Relaxed structures from a DFT study of Ru substituting for Si at the coincidence interface of C54 TiSi2(001) with Ti-terminated TiN(111)

They can include metastable forms and reference structures, such as a clean host or a free molecule. Learned potentials proposed many of the starting structures, and made any amorphous part.

A periodic cell (N57RuSi83Ti118), relaxed in r2SCAN with the first 59 atoms held:
259
Lattice="11.873 4.1324 0 2.3153 12.3972 0 -0.4881 -0.3071 22.7451" pbc="T T T"
N 1.489 0.721 18.71
N 5.993 2.881 18.668
N 3.136 3.07 18.7
N 7.623 5.269 18.695
N 4.684 5.479 18.718
N 9.222 7.666 18.739
N 3.45 8.088 18.72
N 10.833 10.036 18.676
N 7.937 10.29 18.726
N 2.166 10.709 18.737
N 12.441 12.46 18.709
N 9.554 12.662 18.678
N 6.671 12.865 18.701
N 11.152 15.067 18.676
N 10.489 5.062 18.759
N 1.853 5.725 18.753
N 12.097 7.457 18.769
N 6.315 7.886 18.763
N 5.061 10.464 18.775
Ti 6.109 4.567 19.762
Ti 10.93 11.698 19.77
Ti 0.026 -0.016 19.913
Ti 4.564 2.109 19.883
Ti 1.655 2.391 19.912
Ti 8.968 4.285 19.94
Ti 7.717 6.919 19.888
Ti 4.81 7.104 19.927
Ti 12.232 9.164 19.925
Ti 9.324 9.356 19.869
Ti 3.497 9.743 19.923
Ti 8.077 11.992 19.931
Ti 5.141 12.143 19.874
Ti 12.467 14.15 19.894
Ti 9.672 14.332 19.906
Ti 3.227 4.673 19.955
Ti 10.572 6.721 20.025
Ti 1.941 7.447 19.95
Ti 6.492 9.552 20.028
Si 1.203 1.204 22.134
Si 3.486 2.709 22.093
Si 8.522 5.519 22.101
Si 6.182 6.657 22.086
Si 1.659 9.376 22.079
Si 10.833 9.557 22.088
Si 8.543 10.79 22.101
Si 3.856 11.013 22.117
Si 8.488 13.602 22.071
Si 10.798 15.091 22.109
Si 3.765 5.577 22.229
Si 1.316 6.602 22.236
Ti 6.071 3.892 22.257
Ti 1.279 3.96 22.319
Ti 10.782 3.991 22.339
Ti 3.899 8.213 22.34
Ti 8.494 8.15 22.325
Ti 6.212 12.269 22.303
Ti 10.915 12.4 22.256
Si 10.831 6.714 22.496
Si 6.184 9.599 22.482
Ti 5.414 2.247 1.529
Ti 12.548 14.648 1.523
Si 3.071 3.658 1.627
Si 7.848 3.65 1.59
Si 5.359 4.992 1.605
Ti 7.795 6.381 1.62
Si 3.024 9.094 1.623
Ti 10.174 10.515 1.601
Si 3.062 11.89 1.61
Si 12.6 11.907 1.591
Si 5.343 13.262 1.595
Si 10.103 13.256 1.578
Ti 0.703 2.221 1.708
Si 10.122 5.033 1.675
Ti 3.042 6.373 1.675
Si 5.476 7.758 1.704
Si 10.166 7.778 1.72
Si 7.797 9.115 1.717
Si 12.489 9.12 1.668
Ti 5.385 10.531 1.701
Si 7.837 11.861 1.658
Si 5.471 3.624 3.74
Si 10.212 3.633 3.744
Ti 3.027 10.51 3.75
Si 10.191 11.937 3.744
Si 7.713 13.256 3.747
Si 12.467 13.278 3.716
Ti 10.128 14.646 3.748
Si 0.642 0.824 3.791
Ti 3.059 2.242 3.755
Si 0.705 3.648 3.773
Si 3.021 4.978 3.781
Si 7.754 4.965 3.779
Ti 5.416 6.349 3.797
Ti 10.159 6.376 3.818
Si 3.082 7.762 3.771
Si 7.813 7.755 3.82
Si 5.384 9.103 3.802
Si 10.114 9.149 3.787
Ti 7.777 10.521 3.816
Ti 12.536 10.533 3.752
Si 5.438 11.935 3.799
Ti 1.83 8.46 5.84
Si 4.304 1.586 5.904
Si 1.818 2.884 5.869
Si 6.589 2.918 5.913
Ti 4.229 4.293 5.918
Ti 9.003 4.302 5.937
Si 1.867 5.697 5.863
Si 6.651 5.666 5.92
Si 11.409 5.698 5.911
Si 4.184 7.057 5.913
Ti 11.34 8.44 5.866
Si 4.22 9.841 5.88
Si 8.974 9.832 5.945
Si 6.553 11.194 5.944
Si 11.31 11.206 5.859
Ti 4.187 12.576 5.921
Ti 8.954 12.584 5.902
Si 11.373 13.967 5.901
Si 13.67 15.351 5.866
Si 8.928 7.044 5.952
Ti 6.583 8.436 5.959
Si 1.804 7.07 7.931
Si 1.829 9.838 7.883
Si 11.337 9.837 7.923
Ti 1.871 4.265 7.959
Si 11.239 7.09 7.977
Ti 4.175 8.465 8.029
Si 4.181 11.193 8.013
Si 8.994 11.197 8.014
Si 9.052 13.973 8.04
Si 1.925 1.589 8.066
Si 4.189 2.888 8.092
Ti 6.63 4.279 8.111
Ti 11.403 4.356 8.062
Si 4.201 5.704 8.056
Si 9.025 5.714 8.097
Si 6.537 7.001 8.055
Ti 8.929 8.467 8.114
Si 6.554 9.88 8.068
Ti 6.606 12.586 8.057
Ti 11.331 12.558 8.07
Si 11.398 15.265 8.111
Si 12.471 9.014 9.914
Ti 0.483 2.347 10.084
Ti 5.649 2.545 10.139
Ti 2.753 6.226 10.068
Si 5.383 7.684 10.081
Ti 10.373 10.514 10.109
Ru 7.775 10.719 10.056
Ti 13.219 14.956 10.086
Ti 7.563 5.91 10.171
Ti 5.119 10.351 10.178
Si 2.898 3.469 10.328
Si 10.289 7.938 10.335
Si 4 12.605 10.284
Si 9.449 12.824 10.309
Si 8.186 3.276 10.357
Si 10.129 5.09 10.351
Si 4.997 5.163 10.421
Si 3.069 8.676 10.438
Si 12.422 12.383 10.443
Si 7.873 8.444 10.507
Si 6.53 12.815 10.574
Ti 12.168 9.085 12.4
Ti -0.001 0.024 12.474
Ti 1.648 2.361 12.523
Ti 9.011 4.328 12.54
Ti 3.282 4.777 12.519
Ti 10.593 6.673 12.523
Ti 4.823 7.106 12.458
Ti 1.961 7.401 12.533
Ti 9.318 9.332 12.538
Ti 6.467 9.52 12.536
Ti 8.092 11.951 12.497
Ti 9.68 14.349 12.51
Ti 4.478 2.141 12.552
Ti 6.17 4.518 12.57
Ti 7.734 6.956 12.641
Ti 3.578 9.812 12.597
Ti 10.948 11.75 12.566
Ti 5.19 12.13 12.609
Ti 12.572 14.106 12.566
N 2.994 1.417 13.725
N 0.119 1.65 13.716
N 7.51 3.597 13.741
N 4.617 3.828 13.717
N 1.725 4.051 13.658
N 6.215 6.214 13.728
N 3.338 6.439 13.717
N 10.715 8.376 13.704
N 4.95 8.803 13.705
N 2.079 9.046 13.736
N 12.333 10.769 13.674
N 9.444 11.002 13.718
N 6.586 11.2 13.715
N 3.662 11.455 13.741
N 11.062 13.407 13.71
N 8.184 13.607 13.72
N 12.699 15.788 13.724
N 9.112 5.999 13.751
N 7.836 8.623 13.776
Ti 5.988 2.883 14.932
Ti 3.101 3.092 14.941
Ti 4.725 5.49 14.939
Ti 1.826 5.697 14.911
Ti 12.106 7.454 14.917
Ti 10.844 10.048 14.912
Ti 12.449 12.454 14.941
Ti 9.574 12.671 14.933
Ti 11.178 15.056 14.947
Ti 1.489 0.702 14.952
Ti 10.483 5.054 14.954
Ti 7.612 5.27 14.96
Ti 9.224 7.67 14.97
Ti 6.32 7.882 14.967
Ti 3.457 8.102 14.954
Ti 7.948 10.276 14.957
Ti 5.074 10.484 14.961
Ti 2.194 10.718 14.956
Ti 6.678 12.873 14.955
N -0.007 -0.012 16.236
N 4.485 2.153 16.206
N 1.603 2.381 16.221
N 8.996 4.336 16.222
N 6.097 4.551 16.209
N 3.212 4.766 16.205
N 10.613 6.721 16.226
N 7.725 6.942 16.234
N 4.829 7.16 16.227
N 1.954 7.372 16.21
N 12.219 9.11 16.207
N 9.336 9.324 16.222
N 6.45 9.541 16.239
N 3.569 9.764 16.236
N 10.946 11.714 16.202
N 8.061 11.939 16.217
N 5.184 12.154 16.23
N 12.569 14.119 16.22
N 9.681 14.33 16.206
Ti 2.983 1.429 17.492
Ti 0.115 1.659 17.522
Ti 7.494 3.609 17.466
Ti 4.591 3.826 17.473
Ti 1.723 4.047 17.51
Ti 9.107 5.996 17.52
Ti 6.207 6.22 17.484
Ti 3.338 6.424 17.503
Ti 10.729 8.385 17.506
Ti 7.818 8.6 17.527
Ti 4.952 8.829 17.536
Ti 2.057 9.041 17.499
Ti 12.335 10.777 17.473
Ti 9.441 10.984 17.467
Ti 6.562 11.203 17.521
Ti 3.684 11.435 17.501
Ti 11.064 13.395 17.472
Ti 8.188 13.604 17.476
Ti 12.686 15.79 17.512

A periodic cell (N57RuSi83Ti118), relaxed in r2SCAN with the first 59 atoms held:
259
Lattice="11.873 4.1324 0 2.3153 12.3972 0 -0.4881 -0.3071 22.7451" pbc="T T T"
N 1.489 0.721 18.71
N 5.993 2.881 18.668
N 3.136 3.07 18.7
N 7.623 5.269 18.695
N 4.684 5.479 18.718
N 9.222 7.666 18.739
N 3.45 8.088 18.72
N 10.833 10.036 18.676
N 7.937 10.29 18.726
N 2.166 10.709 18.737
N 12.441 12.46 18.709
N 9.554 12.662 18.678
N 6.671 12.865 18.701
N 11.152 15.067 18.676
N 10.489 5.062 18.759
N 1.853 5.725 18.753
N 12.097 7.457 18.769
N 6.315 7.886 18.763
N 5.061 10.464 18.775
Ti 6.109 4.567 19.762
Ti 10.93 11.698 19.77
Ti 0.026 -0.016 19.913
Ti 4.564 2.109 19.883
Ti 1.655 2.391 19.912
Ti 8.968 4.285 19.94
Ti 7.717 6.919 19.888
Ti 4.81 7.104 19.927
Ti 12.232 9.164 19.925
Ti 9.324 9.356 19.869
Ti 3.497 9.743 19.923
Ti 8.077 11.992 19.931
Ti 5.141 12.143 19.874
Ti 12.467 14.15 19.894
Ti 9.672 14.332 19.906
Ti 3.227 4.673 19.955
Ti 10.572 6.721 20.025
Ti 1.941 7.447 19.95
Ti 6.492 9.552 20.028
Si 1.203 1.204 22.134
Si 3.486 2.709 22.093
Si 8.522 5.519 22.101
Si 6.182 6.657 22.086
Si 1.659 9.376 22.079
Si 10.833 9.557 22.088
Si 8.543 10.79 22.101
Si 3.856 11.013 22.117
Si 8.488 13.602 22.071
Si 10.798 15.091 22.109
Si 3.765 5.577 22.229
Si 1.316 6.602 22.236
Ti 6.071 3.892 22.257
Ti 1.279 3.96 22.319
Ti 10.782 3.991 22.339
Ti 3.899 8.213 22.34
Ti 8.494 8.15 22.325
Ti 6.212 12.269 22.303
Ti 10.915 12.4 22.256
Si 10.831 6.714 22.496
Si 6.184 9.599 22.482
Ti 5.432 2.256 1.526
Ti 12.567 14.655 1.505
Si 3.09 3.658 1.621
Si 7.868 3.662 1.584
Si 5.379 5.001 1.612
Ti 7.815 6.388 1.62
Si 3.04 9.098 1.619
Ti 10.193 10.525 1.587
Si 3.078 11.893 1.602
Si 12.616 11.913 1.577
Si 5.36 13.27 1.597
Si 10.121 13.267 1.572
Ti 0.719 2.224 1.701
Si 10.136 5.039 1.664
Ti 3.058 6.374 1.669
Si 5.495 7.764 1.705
Si 10.18 7.788 1.707
Si 7.816 9.13 1.717
Si 12.504 9.12 1.663
Ti 5.402 10.535 1.71
Si 7.853 11.87 1.655
Si 5.52 3.635 3.744
Si 10.258 3.642 3.711
Si 3.157 7.761 3.749
Ti 3.087 10.509 3.741
Ti 12.594 10.54 3.727
Si 10.227 11.945 3.715
Si 7.762 13.27 3.743
Si 12.511 13.29 3.682
Ti 10.172 14.658 3.737
Si 0.706 0.825 3.783
Ti 3.111 2.246 3.759
Si 0.766 3.644 3.76
Si 3.093 4.974 3.774
Si 7.79 4.976 3.788
Ti 5.472 6.359 3.809
Ti 10.207 6.382 3.788
Si 7.844 7.767 3.812
Si 5.44 9.108 3.825
Si 10.165 9.165 3.758
Ti 7.822 10.531 3.816
Si 5.49 11.947 3.809
Si 1.926 5.679 5.82
Ti 1.886 8.447 5.771
Ti 11.399 8.465 5.828
Si 11.369 11.22 5.796
Si 13.731 15.36 5.817
Si 4.369 1.585 5.915
Si 1.883 2.883 5.878
Si 6.648 2.932 5.913
Ti 4.29 4.314 5.939
Ti 9.061 4.27 5.924
Si 11.441 5.685 5.859
Si 4.241 7.083 5.936
Si 9.004 7.087 5.9
Si 9.058 9.838 5.914
Si 4.29 9.858 5.931
Si 6.582 11.21 5.946
Ti 4.231 12.574 5.948
Ti 9.036 12.602 5.881
Si 11.42 13.991 5.879
Si 6.715 5.697 5.958
Ti 6.653 8.448 5.983
Si 1.936 7.068 7.842
Si 1.952 9.818 7.755
Ti 1.927 4.286 7.945
Si 9.055 5.703 7.928
Si 11.408 7.098 7.851
Si 11.423 9.886 7.884
Ti 11.457 4.343 8.011
Si 8.991 11.182 8.015
Ti 11.461 12.537 7.965
Si 9.145 13.996 8.021
Si 1.939 1.592 8.096
Si 4.201 2.898 8.071
Ti 6.642 4.322 8.137
Si 4.308 5.763 8.11
Ti 4.312 8.476 8.12
Ti 9.049 8.474 8.093
Si 6.745 9.919 8.098
Si 4.162 11.175 8.116
Ti 6.69 12.611 8.09
Si 6.624 7.005 8.162
Si 11.591 15.227 8.187
Si 12.37 8.914 9.866
Ti 0.319 2.304 10.049
Ti 2.121 10.613 10.025
Ti 5.587 2.437 10.092
Ti 2.596 6.209 10.061
Ti 8.265 6.281 10.113
Ti 10.426 10.593 10.086
Si 8.85 12.491 10.103
Ru 10.796 13.867 10.109
Ti 5.393 10.478 10.184
Si 2.749 3.451 10.357
Si 7.774 3.774 10.424
Si 10.348 4.605 10.446
Si 4.829 4.951 10.382
Si 6.03 7.852 10.397
Si 7.95 9.382 10.389
Si 3.905 12.594 10.388
Si 10.14 8.085 10.465
Si 12.604 12.332 10.462
Si 3.608 8.457 10.58
Si 6.427 12.848 10.596
Ti 12.172 9.091 12.389
Ti -0.026 -0.004 12.542
Ti 1.612 2.337 12.517
Ti 6.139 4.522 12.54
Ti 3.235 4.777 12.535
Ti 10.552 6.669 12.522
Ti 4.787 7.127 12.52
Ti 1.973 7.423 12.545
Ti 10.953 11.788 12.534
Ti 8.032 11.905 12.476
Ti 12.544 14.143 12.518
Ti 9.651 14.368 12.504
Ti 4.445 2.141 12.559
Ti 8.96 4.376 12.584
Ti 7.666 7.004 12.584
Ti 9.345 9.344 12.603
Ti 6.432 9.518 12.576
Ti 3.567 9.824 12.634
Ti 5.178 12.124 12.638
N 2.973 1.421 13.742
N 0.101 1.651 13.731
N 7.483 3.596 13.75
N 4.596 3.826 13.709
N 1.704 4.043 13.668
N 6.202 6.213 13.708
N 3.312 6.435 13.737
N 10.721 8.371 13.719
N 2.057 9.064 13.731
N 12.321 10.784 13.666
N 9.446 11.014 13.708
N 11.047 13.424 13.709
N 8.16 13.592 13.705
N 12.666 15.793 13.732
N 9.072 6.017 13.757
N 7.83 8.616 13.771
N 4.936 8.805 13.752
N 6.568 11.194 13.756
N 3.663 11.455 13.777
Ti 5.968 2.884 14.929
Ti 3.089 3.095 14.945
Ti 4.713 5.486 14.935
Ti 1.818 5.702 14.919
Ti 12.092 7.452 14.921
Ti 10.836 10.06 14.916
Ti 12.438 12.46 14.938
Ti 9.556 12.664 14.917
Ti 11.169 15.061 14.95
Ti 1.477 0.703 14.97
Ti 10.476 5.058 14.965
Ti 7.582 5.281 14.953
Ti 9.213 7.665 14.968
Ti 6.319 7.876 14.982
Ti 3.438 8.097 14.979
Ti 7.945 10.273 14.968
Ti 5.056 10.481 14.99
Ti 2.172 10.719 14.966
Ti 6.677 12.875 14.958
N -0.02 -0.008 16.245
N 4.477 2.153 16.208
N 1.595 2.384 16.227
N 8.982 4.341 16.222
N 6.089 4.55 16.208
N 3.203 4.768 16.209
N 10.605 6.724 16.232
N 7.718 6.943 16.239
N 4.819 7.158 16.233
N 1.941 7.372 16.216
N 12.21 9.111 16.209
N 9.334 9.325 16.226
N 6.444 9.54 16.249
N 3.559 9.763 16.247
N 10.939 11.722 16.198
N 8.057 11.941 16.218
N 5.178 12.155 16.241
N 12.554 14.124 16.222
N 9.669 14.331 16.2
Ti 2.98 1.43 17.496
Ti 0.11 1.662 17.528
Ti 7.489 3.61 17.467
Ti 4.587 3.827 17.471
Ti 1.719 4.047 17.514
Ti 9.101 5.998 17.516
Ti 6.202 6.22 17.485
Ti 3.333 6.423 17.507
Ti 10.724 8.386 17.508
Ti 7.818 8.601 17.53
Ti 4.951 8.828 17.547
Ti 2.05 9.043 17.5
Ti 12.331 10.778 17.474
Ti 9.44 10.986 17.468
Ti 6.562 11.205 17.522
Ti 3.676 11.437 17.509
Ti 11.058 13.395 17.47
Ti 8.186 13.606 17.478
Ti 12.68 15.79 17.517

A periodic cell (N57Si84Ti118), relaxed in r2SCAN with the first 59 atoms held:
259
Lattice="11.873 4.1324 0 2.3153 12.3972 0 -0.4881 -0.3071 22.7451" pbc="T T T"
N 1.489 0.721 18.71
N 5.993 2.881 18.668
N 3.136 3.07 18.7
N 7.623 5.269 18.695
N 4.684 5.479 18.718
N 9.222 7.666 18.739
N 3.45 8.088 18.72
N 10.833 10.036 18.676
N 7.937 10.29 18.726
N 2.166 10.709 18.737
N 12.441 12.46 18.709
N 9.554 12.662 18.678
N 6.671 12.865 18.701
N 11.152 15.067 18.676
N 10.489 5.062 18.759
N 1.853 5.725 18.753
N 12.097 7.457 18.769
N 6.315 7.886 18.763
N 5.061 10.464 18.775
Ti 6.109 4.567 19.762
Ti 10.93 11.698 19.77
Ti 0.026 -0.016 19.913
Ti 4.564 2.109 19.883
Ti 1.655 2.391 19.912
Ti 8.968 4.285 19.94
Ti 7.717 6.919 19.888
Ti 4.81 7.104 19.927
Ti 12.232 9.164 19.925
Ti 9.324 9.356 19.869
Ti 3.497 9.743 19.923
Ti 8.077 11.992 19.931
Ti 5.141 12.143 19.874
Ti 12.467 14.15 19.894
Ti 9.672 14.332 19.906
Ti 3.227 4.673 19.955
Ti 10.572 6.721 20.025
Ti 1.941 7.447 19.95
Ti 6.492 9.552 20.028
Si 1.203 1.204 22.134
Si 3.486 2.709 22.093
Si 8.522 5.519 22.101
Si 6.182 6.657 22.086
Si 1.659 9.376 22.079
Si 10.833 9.557 22.088
Si 8.543 10.79 22.101
Si 3.856 11.013 22.117
Si 8.488 13.602 22.071
Si 10.798 15.091 22.109
Si 3.765 5.577 22.229
Si 1.316 6.602 22.236
Ti 6.071 3.892 22.257
Ti 1.279 3.96 22.319
Ti 10.782 3.991 22.339
Ti 3.899 8.213 22.34
Ti 8.494 8.15 22.325
Ti 6.212 12.269 22.303
Ti 10.915 12.4 22.256
Si 10.831 6.714 22.496
Si 6.184 9.599 22.482
Ti 5.42 2.248 1.521
Ti 12.556 14.636 1.505
Si 7.856 3.65 1.579
Si 3.078 3.652 1.624
Si 5.365 4.993 1.607
Ti 7.802 6.373 1.609
Si 3.028 9.083 1.623
Ti 10.178 10.508 1.584
Si 3.065 11.877 1.607
Si 7.842 11.856 1.645
Si 12.605 11.895 1.583
Si 5.351 13.258 1.593
Si 10.109 13.252 1.563
Ti 0.708 2.21 1.704
Si 10.125 5.021 1.659
Ti 3.046 6.363 1.673
Si 5.481 7.75 1.707
Si 10.167 7.768 1.705
Si 7.803 9.11 1.709
Si 12.495 9.11 1.668
Ti 5.39 10.522 1.708
Si 5.491 3.622 3.74
Si 10.246 3.616 3.702
Si 10.156 9.146 3.747
Ti 12.573 10.527 3.749
Si 10.209 11.92 3.706
Si 7.722 13.26 3.718
Si 12.495 13.27 3.693
Ti 10.145 14.638 3.717
Si 0.684 0.804 3.789
Ti 3.078 2.236 3.752
Si 0.741 3.629 3.768
Si 3.056 4.965 3.786
Si 7.763 4.96 3.766
Ti 5.447 6.342 3.809
Ti 10.189 6.359 3.782
Si 3.128 7.748 3.765
Si 7.82 7.741 3.794
Si 5.409 9.097 3.821
Ti 3.062 10.491 3.751
Ti 7.796 10.514 3.794
Si 5.453 11.933 3.804
Ti 1.852 8.415 5.804
Ti 11.37 8.451 5.827
Si 11.332 11.223 5.826
Ti 8.989 12.578 5.826
Si 13.693 15.325 5.84
Si 4.333 1.577 5.888
Si 1.853 2.874 5.886
Si 6.622 2.903 5.899
Ti 4.263 4.283 5.934
Ti 9.038 4.26 5.871
Si 1.907 5.685 5.868
Si 11.41 5.661 5.868
Si 4.205 7.042 5.938
Si 8.98 7.059 5.88
Si 4.243 9.813 5.946
Si 9.011 9.769 5.864
Si 6.559 11.167 5.91
Si 11.392 13.97 5.854
Si 6.685 5.651 5.957
Ti 6.617 8.39 5.953
Ti 4.202 12.55 5.959
Si 11.375 7.085 7.848
Si 1.858 9.794 7.802
Si 9.025 5.682 7.885
Si 11.385 9.873 7.895
Si 9.045 11.144 7.873
Ti 1.902 4.272 7.978
Ti 11.413 4.303 8.032
Si 1.847 7.072 7.96
Si 6.68 9.833 8.032
Ti 6.557 12.579 8.011
Ti 11.391 12.57 8.033
Si 9.091 13.921 7.965
Si 1.888 1.597 8.102
Si 4.213 2.866 8.089
Si 4.33 5.707 8.097
Ti 4.276 8.426 8.132
Ti 9.022 8.436 8.075
Si 4.118 11.127 8.119
Si 11.385 15.23 8.066
Ti 6.673 4.248 8.154
Si 6.625 6.958 8.16
Si 8.031 11.857 9.836
Si 12.359 9.042 9.872
Ti 5.69 2.195 10.086
Ti 0.267 2.325 10.058
Ti 2.792 6.189 10.09
Ti 8.297 6.224 10.103
Ti 2.295 10.5 10.062
Ti 10.252 10.568 10.073
Ti 5.504 10.535 10.153
Si 4.827 4.644 10.321
Si 2.568 3.536 10.411
Si 7.792 3.675 10.427
Si 10.337 4.421 10.444
Si 6.078 7.795 10.417
Si 7.936 9.371 10.418
Si 12.591 12.207 10.374
Si 3.796 12.566 10.385
Si 10.193 13.12 10.406
Si 10.115 8.079 10.467
Si 3.761 8.449 10.622
Si 6.151 13.061 10.57
Ti 12.188 9.088 12.38
Ti 8.067 11.958 12.379
Ti 4.462 2.167 12.546
Ti 1.616 2.329 12.518
Ti 6.155 4.532 12.526
Ti 10.556 6.675 12.533
Ti 1.985 7.434 12.518
Ti 12.529 14.158 12.485
Ti 9.683 14.389 12.528
Ti -0.024 -0.006 12.56
Ti 8.962 4.373 12.591
Ti 3.252 4.778 12.558
Ti 7.676 7.003 12.575
Ti 4.803 7.147 12.574
Ti 9.345 9.347 12.618
Ti 6.433 9.527 12.594
Ti 3.571 9.829 12.649
Ti 10.961 11.763 12.568
Ti 5.172 12.134 12.647
N 0.103 1.652 13.736
N 4.612 3.833 13.72
N 1.714 4.039 13.68
N 6.215 6.215 13.716
N 3.314 6.44 13.747
N 10.728 8.371 13.72
N 2.053 9.071 13.718
N 12.345 10.775 13.662
N 9.442 11.021 13.709
N 6.588 11.211 13.738
N 11.063 13.417 13.722
N 8.174 13.609 13.697
N 12.669 15.792 13.735
N 2.986 1.428 13.753
N 7.487 3.614 13.764
N 9.077 6.022 13.759
N 7.834 8.62 13.777
N 4.945 8.812 13.767
N 3.668 11.458 13.787
Ti 5.974 2.896 14.932
Ti 3.1 3.096 14.95
Ti 4.72 5.492 14.942
Ti 1.823 5.706 14.916
Ti 12.098 7.45 14.924
Ti 10.852 10.056 14.922
Ti 12.45 12.458 14.934
Ti 9.559 12.666 14.912
Ti 6.686 12.875 14.946
Ti 1.48 0.706 14.976
Ti 10.478 5.06 14.969
Ti 7.59 5.292 14.957
Ti 9.216 7.671 14.972
Ti 6.325 7.883 14.989
Ti 3.444 8.1 14.984
Ti 7.951 10.287 14.959
Ti 5.056 10.483 14.996
Ti 2.174 10.717 14.966
Ti 11.177 15.06 14.954
N -0.017 -0.007 16.247
N 4.482 2.154 16.207
N 1.6 2.385 16.23
N 8.985 4.341 16.226
N 6.094 4.553 16.212
N 3.208 4.769 16.212
N 10.607 6.726 16.234
N 7.723 6.946 16.245
N 4.822 7.162 16.239
N 1.943 7.373 16.218
N 12.215 9.112 16.211
N 9.336 9.33 16.224
N 6.449 9.545 16.25
N 3.562 9.766 16.25
N 10.942 11.724 16.197
N 8.061 11.945 16.216
N 5.186 12.159 16.239
N 12.556 14.123 16.222
N 9.673 14.333 16.201
Ti 2.982 1.43 17.495
Ti 0.111 1.662 17.53
Ti 7.49 3.611 17.469
Ti 4.59 3.827 17.475
Ti 1.72 4.049 17.514
Ti 9.104 5.999 17.52
Ti 6.204 6.22 17.488
Ti 3.333 6.424 17.51
Ti 10.725 8.388 17.508
Ti 7.82 8.603 17.531
Ti 4.951 8.83 17.55
Ti 2.052 9.044 17.501
Ti 12.332 10.779 17.476
Ti 9.442 10.988 17.466
Ti 6.565 11.206 17.521
Ti 3.679 11.438 17.51
Ti 11.06 13.395 17.47
Ti 8.186 13.606 17.476
Ti 12.682 15.792 17.519
